First-principles data

Q: What does r2SCAN, for the best-conducting or the mean polarisation give for Fe2TiGa (space group Fm-3m, No. 225) (remark: above a zero of ε1 at 1.05 eV that is too damped to count)?
A: The energy ħω_pl of the lowest plasma resonance (highest-conductivity or mean polarisation) is 16.04 eV.

Task: estimate the DFT (r2SCAN) result for the (01-12) surface of Mo3S3Br (space group R-3).
Answer: WF 4.99 eV

Q: What does r2SCAN+U give for Gd3FeO6 (space group Cmc21, No. 36)?
A: The volumetric mass density is 7.45 g/cm3 and the decomposition energy ΔEd (compound minus competing phases) is 9 meV per atom.

Q: What does DFT (r2SCAN) give for Ti2CuSi2 (space group C2/m, No. 12)?
A: The r2SCAN λ⟨ω²⟩ with spin-orbit correction where applied is 238 meV² and the logarithmic average phonon frequency ω_log in r2SCAN, including any spin-orbit correction is 23.9 meV.

Q: What does Boltzmann equation in r2SCAN give for chalcopyrite AgAlS2 (space group I-42d, No. 122)?
A: The off-diagonal fraction κOD/κL at room temperature (BTE, r2SCAN) is 15.36 %, the anisotropy factor κ_lat(max)/κ_lat(min) at room temperature from the BTE with the r2SCAN meta-GGA is 1.06, the minimum over directions of the lattice thermal conductivity κl at room temperature from r2SCAN Boltzmann transport is 1.08 W/m·K, the mean relative phonon linewidth at room temperature (r2SCAN) is 4.2 % and the mean phonon thermal conductivity at room temperature calculated with the r2SCAN functional is 1.12 W/m·K.

Q: What does DFT (r2SCAN) give for MnFe3Al4 (space group I4/mmm)?
A: The maximum local moment m_max is 3.19 μ_B, the μ_0M_s is 0.65 T, the magnitude of the spin polarisation P at the Fermi energy is 30 % and the energy advantage of parallel spin alignment over the best alternative arrangement is -90 meV per magnetic atom.

Q: What does r2SCAN+rVV10 give for La3In5O12 (space group Ia-3d, No. 230)?
A: The modulus of rigidity (G) is 53 GPa and the E is 141 GPa.

Q: What does DFT (r2SCAN) give for the (100) Hf4TaN5 surface (space group I4/m, No. 87)?
A: The specific surface energy is 2.06 J/m^2.